Computed values

With HSE, we obtain for Sr2ZnSeO6 in Fm-3m an E_form of -1.83 eV atom⁻¹.
With HSE, we obtain for InLiS in Cmcm an E_form of -0.89 eV atom⁻¹.
Calculations on Hg2Cd2SeS2Te in Pm (-1% uniaxial strain along [010]) with r²SCAN (remark: without LO-TO splitting) yield a top zone-centre optical mode of 260 cm⁻¹.
Calculations on Zn4MoTi in F-43m with SevenNet-0 (machine-learned potential) (remark: without LO-TO splitting) yield a top zone-centre optical mode of 321 cm⁻¹.
With mTASK, we obtain for Pb2AcNaSe4 in I4/mmm an average electron effective mass of 0.19 mₑ.
Calculations on TaNO in C2/m (+2.4% biaxial strain in the (100) plane) with PET-OMAD-S (machine-learned potential) yield an elastic strain energy of 16.13 meV per atom and a ⟨σ∥⟩ (tension positive) of 8.046 GPa.
With HSE, we obtain for NbMo2Al9 in Fmmm a V/N of 15.1 A^3/atom.
With v2-sregTM, we obtain for ZnAu2Ag3 in P4/mmm (on the lattice of Mg3Au2Zn) a DOS near EF (about ±0.2 eV) of 0.269 states/eV per atom.
With r²SCAN, we obtain for AuK5Sb2 in R-3m a lowest optical phonon frequency at Γ (imaginary shown as negative) of 36.63 cm⁻¹.
Calculations on AgSc2In in Pmmm with HSE yield an E_form of -0.42 eV atom⁻¹.
With HSE, we obtain for Ag3VS2Se2 in Cmm2 a calculated Eg of 1.60 eV.
Calculations on Ti2PbCaO6 in Pmm2 with r²SCAN yield a V/N of 13.0 A^3/atom.